DFT results

r2SCAN+rVV10 predicts that the BaSrIr (2 0 $\bar{1}$) surface in P2$_1$/m has a work function of 2.59 eV.

DFT (r2SCAN) predicts that the (10-10) surface of HfMoC2 in P63/mmc has a work function of 3.65 eV.

DFT (r2SCAN) predicts that SrZrN$_2$ in P4/nmm has a net moment of 0.00 μB/atom.

DFT (r2SCAN) gives the (102) surface of ZnAlAsTe in P-421m a surface energy of 0.51 J/m2.

DFT (r2SCAN) predicts that CaGa2Te4 in I-4 has a volume of 34.3 Å³/atom.

DFT (r2SCAN) predicts that CaGe$_2$O$_5$ in C2/c has an energy of formation of -2.20 eV/atom.

r2SCAN+U predicts that Y$_5$W$_6$O$_{26}$ in P$\bar{1}$ has a density of 6.13 g/cm³.

r2SCAN+rVV10 predicts that K4Ag2Se in I-42d has a shear modulus of 8 GPa and a Young's modulus of 20 GPa.

RPBE predicts that the Ta$_2$BSb (0 1 0) surface in Cmcm (slab: large) has an adsorption energy of COOH by RPBE of 0.43 eV, an adsorption energy of HCOO by RPBE of -0.13 eV and an adsorption energy of COOH less that of HCOO by RPBE of 0.56 eV.

DFT (r2SCAN) gives the K$_2$AlH$_5$ (1 0 0) surface in P4/mmm a surface energy of 0.30 J/m2.

r2SCAN+rVV10 gives MgInO(PO$_4$) in P$\bar{1}$ a volume of 11.4 Å³/atom.

hybrid DFT (HSE06) gives ThTiO$_4$ in I4$_1$/amd a calculated band gap of 5.50 eV.